[HSE06 ΔSCF on r2SCAN+rVV10 geometries] bare amorphous InGaZnO4, O atom (in C6H15O3Si; bonded to C and Si, and to Zn of the surface) of reacted Si(OEt)4 (split into C6H15O3Si (on O and Zn) and C2H5O (on Zn)), coverage 0.86 per nm² (remark: its lab check passed, but had no case like this; one small patch, and a learned potential made the glass; other products may be lower): O 1s core-electron binding energy (CEBE) from the adsorbate-free substrate's vacuum level on a scale anchored to one measured line = 538.59 eV, O 1s core-level shift with respect to the substrate line = 2.54 eV
[HSE06] an adatom of Bi on free-standing monolayer InSe (remark: such values missed their lab check): donor level (0/+1) above Ev = 1.25 eV, donor level (0/+1) below Ec = 1.02 eV, Fermi-level position of the +1/0 charge-state transition, with the vacuum level as zero = -5.19 eV